Computed values

Formula & Symmetry & System & Functional & Remark & Result \\
\hline
triclinic ordered NbOI$_{0.5}$Br$_{1.5}$ & P1 & +3% [010] uniaxial strain & rVV10 & - & min. optical phonon freq. at Γ (imag. as negative) 61.07 1/cm \\
hexagonal Li-Ba-Bi compound LiBaBi & P$\bar{6}$m2 & - & PBEsol & - & min. optical phonon freq. at Γ (imag. as negative) 62.39 1/cm; κ$_{l}$,avg (300 K) 3.027 W m⁻¹ K⁻¹; lattice thermal conductivity perpendicular to the c axis at 300 K 3.372 W m⁻¹ K⁻¹; Tr(κ$_{L}$)/3 at 300 K with zero isotopic mass variance 3.090 W m⁻¹ K⁻¹ \\
tetragonal GeS$_{2}$ & I$\bar{4}$2d & +1.5% equibiaxial strain in (001) & PET-OMat-S (machine-learned potential) & - & min. optical phonon freq. at Γ (imag. as negative) 84.49 1/cm \\
tetragonal CuGaInNaTe$_{4}$ & I$\bar{4}$ & - & HSE06 & - & calculated smallest valence-to-conduction band gap at the same k-point 1.338 eV; orientationally averaged effective hole mass (harmonic average) 0.287 mₑ \\
TaNb2Mo3 & P4/mmm & - & AM05 & - & volume per atom 16.3 Å^3/atom \\
tetragonal Nb-Ir-Pt compound Nb$_{2}$IrPt$_{5}$ & I4/mmm & -3% axial strain along [100] at fixed cross-section & r2SCAN+SOC & - & DOS near E$_{F}$ (about ±0.2 eV) 0.865 states/eV per atom; total energy per atom referenced to zero strain 21.88 meV per atom; uniaxial normal stress (compression negative) -15.98 GPa \\
tetragonal Nb-W-Rh-Al compound NbWRhAl & P4mm & - & LAK & doubtful: it includes the strain energy of another functional's geometry & E$_{f}$ -0.28 eV per atom \\
Hf2CuNi3Al2 & P-4m2 & - & r2SCAN & - & crystal density 9.656 g/cm³; ⟨d$_{NN}$⟩ 2.620 angstrom; a 4.290 angstrom; unit cell dimension c 6.079 angstrom; mean Cu-site bond distance (CN = 8) 2.639 angstrom \\